Simulation summary

Formula & Symmetry & System & Method & Remark & Result \\
\hline
V4CrMo & Cmmm, no. 65 & - & r2SCAN & - & incompressibility 217 GPa \\
TlSiP & R3m, no. 160 & - & optB88-vdW & - & C44 26.04 GPa; ν_VRH 0.264; longitudinal sound velocity v_l (polycrystalline) 4.084 km s⁻¹; aggregate shear-wave velocity V_S 2.314 km s⁻¹; Θ_D (elastic) 259.6 K \\
COTe & R3m, no. 160 & external pressure of 2 GPa & PBEsol+D3 & - & lowest Γ-point phonon frequency excluding acoustic modes (imaginary reported as negative) 115.5 cm-1 \\
HfZrMo4O16 & C2, no. 5 & (001) in-plane biaxial strain of -0.5% & PBEsol & - & optical absorption threshold at 10 per micron 3.337 eV; optical reflectivity at a wavelength of 589 nm 19.82 %; refractive index at 589 nm 2.604; extinction coefficient at 589 nm 0.000; refractive index at 193 nm 2.153; extinction coefficient at 193 nm 1.219 \\
CoNi2Si2 & I4/mmm, no. 139 & - & SevenNet-0 (machine-learned potential) & - & C11 73.27 GPa; C12 225.1 GPa; C13 185.4 GPa; C33 308.4 GPa; C44 -29.27 GPa \\
AlGeTe3 & P-31m, no. 162 & - & r2SCAN & doubtful & conduction-band effective mass 0.29 m0 \\
Hf2VTe6 & C2/m, no. 12 & - & HSEsol & - & calculated bandgap energy 0.0 eV \\
Cu2MoSe4 & Aem2, no. 39 & - & r²SCAN+rVV10 & - & atomic volume 22 Å³ per atom \\
Ba2Pd3Bi3 & Immm, no. 71 & - & PBEsol & - & DOS within ~0.4 eV of E_F 0.388 states/eV per atom \\
La4Co4AlGa & C2, no. 5 & - & PBEsol & - & formation energy -0.3 eV per atom \\
CaAg6Ge2 & P4/mmm, no. 123 & (001) in-plane biaxial strain of +1% & r2SCAN & - & atomic volume 19 Å³ per atom \\
Ta2Nb3Pt & Cmmm, no. 65 & - & r²SCAN+rVV10 & - & DOS within ~0.2 eV of E_F 0.792 states/eV per atom \\
Zr4SiN5 & R-3m & - & r2SCAN & - & atomic volume 11 Å³ per atom \\
wolframite InTaO4 & P2/c & - & mBJ & - & m_h* (harmonic average over directions) 2.411 m0 \\
Ta4Mo & R-3m & - & HSE06 & - & formation energy -0.1 eV per atom \\
Ni3Fe & I4/mmm, no. 139 & in the Ni3Al lattice & PBEsol & doubtful: the average over energy may be far from the value at the Fermi level itself, and can even change the other way & DOS within ~0.2 eV of E_F 1.021 states/eV per atom \\
TiTaNiGa5 & P4/mmm, no. 123 & in the TiTaNiAl5 lattice & r2SCAN & - & C13 77.26 GPa; C33 231.7 GPa; C44 70.91 GPa; highest spin moment of any atom 0.672 μ_B; ν_VRH 0.262; longitudinal sound velocity v_l (polycrystalline) 5.100 km s⁻¹ \\
Nb4Mo2Co7 & R3m, no. 160 & - & r2SCAN & - & DOS within ~0.4 eV of E_F 1.079 states/eV per atom; spin polarization near the Fermi level -19.44 %; highest spin moment of any atom 1.788 μ_B \\
Fe9Pt & P-6m2 & on the lattice of Ru9Pt & LAK & - & total magnetic moment per atom 2.7 μ_B/atom \\
TiSn3S7Se & R3m, no. 160 & - & LAK & doubtful & m_h* (harmonic average over directions) 0.979 m0 \\
SrSn3Ti4O12 & Amm2, no. 38 & - & MACE-MPA-0+D3(BJ) (machine-learned potential) & - & atomic volume 14 Å³ per atom \\
RbKP6 & I422, no. 97 & - & PBEsol & doubtful & m_h* (harmonic average over directions) 0.445 m0 \\
AsH3 (arsine) & Ama2, no. 40 & - & vdW-DF3-opt2 & - & atomic volume 15 Å³ per atom \\
TaWCo9Cu & R3m, no. 160 & - & PBEsol & without LO-TO splitting & maximum zone-center phonon frequency (no LO-TO splitting) 286 cm-1 \\
NaSbTe2 & P1, no. 1 & P1-type order, 58% pairs of dissimilar atoms & PET-OMat-S (machine-learned potential) & - & incompressibility 17 GPa \\
MnGaNO & Pca21, no. 29 & - & r2SCAN & not the ground state & conduction-band effective mass 0.18 m0 \\
CrHg3 & I4/mmm, no. 139 & - & LDA & not the ground state & formation energy 0.4 eV per atom \\
VSe2 (vanadium diselenide) & R3m, no. 160 & external pressure of 0.5 GPa & r²SCAN+D3(BJ) & - & a 3.324 Å; cell length c 18.84 Å; theoretical density 5.771 g/cm^3; mean distance to the closest neighbouring atom 2.486 Å; mean Se-site bond distance (CN = 3) 2.486 Å \\
C3H9IPb & P21/m & - & LDA & doubtful & m_h* (harmonic average over directions) 3.168 m0 \\
SrP & P63/mmc, no. 194 & B4-type starting model & PBEsol & - & DOS within ~0.2 eV of E_F 1.634 states/eV per atom; mean Fermi speed 1.870 10⁵ m/s; relative total energy (C2/m phase taken as zero) 435.6 meV per atom \\
Ta3MnFe2 & P4/mmm & - & r2SCAN & - & atomic volume 14 Å³ per atom \\
half-Heusler ScAuSn & F-43m, no. 216 & - & r2SCAN & - & relative total energy (P-62m phase taken as zero) -198.6 meV per atom \\